crystal & space group & case & observed & functional & remark & highest spin magnetic moment among all atomic sites [Bohr magnetons] \\
\hline
tetragonal VTaO4 & I-4m2 & - & - & AM05 & - & 1.756 \\
monoclinic KFeSe2 & C2 & - & KFeSe2 (C2/c): ordered moment = 3 μB (for Fe, moment perpendicular to chain) & r2SCAN & - & 3.335 \\
metallic silver & - & (111)-oriented film, ~7 Å thick, outermost Ag replaced by Co & - & PBEsol & - & 2.050 \\
rhombohedral Bi2AlFeO6 & R3 & - & - & PBE & not the ground state & 4.147 \\
orthorhombic Cd3CoSe4 & Amm2 & - & - & PBE & - & 2.318 \\
tetragonal CePrH6 & P4/mmm & - & - & PBE & - & 2.029 \\
monoclinic K5Cl4I & C2/m & neutral V_Cl (site 2 of 2), supercell size: 30 atoms & - & PBEsol & - & 0.010 \\
MnRuO3 & R3c & - & - & HSE06 & doubtful & 4.007 \\
tetragonal chromium orthoniobate(100) surface & I-4m2 & slab thickness = 7.7 Å & - & r2SCAN & - & 2.860 \\
monoclinic Mn2SnMoO7 & Cm & - & - & rSCAN & - & 4.360 \\
rhombohedral Zn2SSe & R3m & In_Zn (next to 3 S and 1 Se), substitution level 1/14 & - & PBEsol & - & 0.228 \\
hexagonal tungsten sulfide selenide & P-6m2 & Bi_S (site 2 of 2), substitution level 1/12 & - & vdW-DF & - & 0.242 \\